First-principles data

When arsenic at the palladium position in cubic palladium diselenide (1 in 8) is calculated with GGA-PBEsol, the substitution energy E_sub is 1.3 eV.
We ran r2SCAN+rVV10 on hydrogen at the oxygen position (site 3 of 4) in Zn₃Ta₂O₈ (C2/c, No. 15) (1 in 16) and found that its total magnetization of the cell is 1 μ_B and its maximum local spin moment is 0.204 μ_B.
When Rh₂NiAl (P4/mmm, No. 123) is calculated with mBEEF, the density of states N(E) averaged over approximately EF ± 0.4 eV is 0.854 states/eV per atom.
We ran GGA-PBEsol on a neutral antimony antisite on the germanium site in Ti₅Ge₂Sb (I4/mcm, No. 140) (32-atom cell) and found that its density of states N(E) averaged over approximately EF ± 0.4 eV is 0.942 states/eV per atom.
We ran MACE-MPA-0+D3(BJ) (machine-learned potential) on Mg₂Zn₃S₂O₃ (P1, No. 1) and found that its transverse acoustic velocity vT in polycrystalline form is 2.600 km s⁻¹ and its Debye temperature from elastic constants is 355.2 K.
We ran SOGGA on the neutral silver vacancy (site 5 of 7) in AuAg₁₄Zn (Amm2, No. 38) (32-atom cell, from the pure elements) (remark: doubtful: it includes the strain energy of another functional's geometry) and found that its defect formation energy is 1.2 eV.
When HfTi₂S₆ (C2/m, No. 12) is calculated with r2SCAN+D3(BJ), the average distance from Ti to its 6 nearest neighbors is 2.431 Å.
When a slab model of the (110) surface of FrTlCl₃ (about 8 Å thick, with Br for the outermost Cl) is calculated with r²SCAN, the ionization potential is 6.6 eV.
We ran PET-MAD-S 1.6 (machine-learned potential) on Sc substituting for Y in YRuAl11 (C2/m) (1 in 4) and found that its substitution energy E_sub is 0.8 eV.
When a (010)-oriented surface of ZnVO₃ (Cmcm, No. 63) (5.1 Å film) is calculated with r²SCAN, the electron affinity χ is 4.4 eV.
When La₆Pt₄CuAuIn₆ (P-62m, No. 189) is calculated with PET-MAD-S 1.6 (machine-learned potential), the formation energy per atom is -1.0 eV atom⁻¹.
We ran rVV10 on the neutral niobium vacancy in NbCoTe₂ (P3m1, No. 156) (36-atom cell) (remark: doubtful: the moment doesn't fit the electron count, so bands are partly filled on this k-mesh) and found that its total magnetization of the cell is 2.245 μ_B and its maximum local spin moment is 0.822 μ_B.